When the Ba(Hf)–v(O) pair in monoclinic HfO2 (charge -3, spin 1/2, on the O site with 3 Hf at a mean 2.08 Å, about C1 symmetry, nucleus: Hf with 7 O at 2.11 to 2.24 Å, 3.23 Å from the atom with the most spin) is calculated with DD-PBE0 on HSE06 geometries (remark: hardly checked against measurements for such a metal; the orbital term is left out, and may be large; the isotropic part lacks core polarization), the ¹⁷⁷Hf isotropic hyperfine parameter a_iso is -10.3 MHz and the ¹⁷⁷Hf anisotropic hyperfine parameter b (A∥ = a + 2b) is 4.53 MHz. When the reaction O-H* + In(NMe2)3 → O-In(NMe2)2* + HNMe2 (first ligand exchange) on hydroxylated wurtzite ZnO(0001), with 5.6 bridging OH per nm² (1.08 nm² cell) is calculated with rev-vdW-DF2//r²SCAN+rVV10 (remark: r2SCAN+rVV10 missed its lab check on barriers; a more strongly bound state lies off this path; the polar slab has an unscreened field), the activation energy with respect to the adsorbed reactant is 0.34 eV and the overall energy barrier including desorption (largest rise from any state to a later one) is 0.53 eV. When the conversion of adsorbed Hf(NH2)Cl and adsorbed hydrogen into adsorbed Hf(NH2) and adsorbed HCl on Hf/N-terminated HfN(100) is calculated with harmonic transition-state theory on optB88-vdW//rev-vdW-DF2 (remark: the same calculation in rev-vdW-DF2 missed its lab check on barriers; the saddle is only one stage's, and another may be higher; freeing the products takes more than this barrier; DFT didn't follow the whole path; a reactant or product has no intact minimum), the log10 of the forward rate constant in s⁻¹ at 200 °C, per site at unit coverages is -27.2, the log10 of the forward rate constant in s⁻¹ at 300 °C, per site at unit coverages is -20.0 and the log10 of the forward rate constant in s⁻¹ at 400 °C, per site at unit coverages is -14.9. When the aqueous cleavage of the Ge-O bond of Ge(OH)F2-OSiH3 (a cluster model of SiGe's oxide) by water (3 further explicit waters, in pure water, associative path) is calculated with LC-ωPBE-D3(BJ)/SMD//B3LYP-D4 (remark: this method missed its lab check; in ωB97M-V/SMD it lies below a neighboring minimum, so is no barrier from that side), the free energy of the third transition state (2 hydrogen transfers) relative to the isolated reactants at 25 °C is 14.1 kJ/mol and the G_rel of the 4th TS (H transfer, 25 °C, zero at separated reactants) is 14.4 kJ/mol. When a C atom (bonded to 2 H and 2 C; one of 2 alike) of intact adsorbed trimethyl(pyrrolidino)silane on clean (110) surface of tungsten (0.88 nm⁻² coverage) is calculated with r²SCAN ΔSCF on r²SCAN+rVV10 geometries (remark: not checked against measurements), the core-level C 1s binding-energy shift (relative to C bonded to 2 H and 2 C in gaseous SiMe3(NC4H8), after adding the adsorbate-free surface's work function) is 0.01 eV, the initial-state part of the C 1s shift (relative to C bonded to 2 H and 2 C in gaseous SiMe3(NC4H8), after adding the adsorbate-free surface's work function) is 1.81 eV and the final-state (screening) part of the C 1s shift (relative to C bonded to 2 H and 2 C in gaseous SiMe3(NC4H8), after adding the adsorbate-free surface's work function) is -1.80 eV. When Ge on La's site next to interstitial H in hexagonal La2O3 (P-3m1) (charge +1, spin 1/2, about Cs symmetry, nucleus: La with 7 O at 2.33 to 2.75 Å and 1 H at 2.88 Å, 4.03 Å from the atom with the most spin, mean of 2 alike) is calculated with PBEsol on HSE06 geometries (remark: this charge is never the stable one), the Voronoi spin population of the atom is 0.008 electrons. We ran r²SCAN on HSE06 geometries on the Ta(Hf)–H(i) pair in HfZrO4 (Pc) (polar orthorhombic phase, Hf and Zr in alternate (001) planes, charge +1, spin 1/2, about C1 symmetry, nucleus: Zr with 7 O at 2.04 to 2.25 Å, 3.46 Å from the atom with the most spin) (remark: hardly checked against measurements for such a metal; this charge is never the stable one; the isotropic part lacks core polarization; in a test radical the isotropic part was over 25% off the all-electron value) and found that its axial hyperfine parameter b of ⁹¹Zr (defined by A∥ = a + 2b) is -0.55 MHz. When an O atom (bonded to 3 In and 1 Zn; 3.78 Å from the defect) at an O vacancy (charge +2; the missing O was bonded to 2 In and 2 Zn; nearest metals Zn at 2.1 Å, Zn at 2.3 Å, In at 2.4 Å, In at 2.4 Å and Zn at 2.8 Å) in amorphous In-Zn-O with In:Zn = 1:2 is calculated with LAK on r²SCAN geometries (remark: such values missed their lab check; a learned potential made the glass; includes a lasting rearrangement of the glass; the sign means little, as η is near 1), the ¹⁷O QCC (C_Q) is -2.55 MHz. When the reaction NH3* + F* → NH2* + HF* on the Ir(100) surface is calculated with harmonic transition-state theory on RPBE//rev-vdW-DF2 (remark: a lower minimum lies just before the saddle), the log10 of the forward rate constant in s⁻¹ at 200 °C, per site at unit coverages is 4.3, the log10 of the forward rate constant in s⁻¹ at 300 °C, per site at unit coverages is 5.7 and the log10 of the forward rate constant in s⁻¹ at 400 °C, per site at unit coverages is 6.6. We ran rev-vdW-DF2 on a bilayer of α-In2Se3-type Al2Se3 (fourfold side down) in AbBcA AbBcA stacking (stacking sequence read from the bottom up, capital letters denote anions) (remark: not checked against measurements; rough, as the gap is nearly or fully closed) and found that its ΔV (top vacuum − bottom vacuum) is -3296.5 mV. We ran r²SCAN+rVV10 on the etch step *GaF3 + HCl(g) → *GaF3-Cl + H (on 1 O), where Cl is shared with Ga (HCl splitting its H-Cl bond) on fluorinated β-Ga2O3(010) (2.9 nm⁻² terminal F, 8.7 nm⁻² bridging F) (1.37 nm² surface cell) (remark: not checked against measurements; the surface is metastable, as it has a lower form) and found that its reaction barrier measured from the adsorbed initial state is 1.48 eV and its transition-state energy relative to the separated reactants is 0.73 eV. When the reaction Rh(Me-amd)(CO)2* + H* → Rh(CO)2* + HMe-amd* on Rh(111) precovered with 10.2 H per nm² (1.57 nm² cell, HMe-amd: N,N'-dimethylacetamidine, Me-amd: N,N'-dimethylacetamidinate) is calculated with optB88-vdW//rev-vdW-DF2 (remark: the same calculation in rev-vdW-DF2 missed its lab check on clean surfaces' barriers; the barrier may be far too high, as the path may not begin at the reactant's lowest pose; DFT didn't follow the whole path; the clean surface's cell may differ in width), the difference in gas-referenced transition-state energy between the covered and clean surfaces (covered − clean) is 0.45 eV.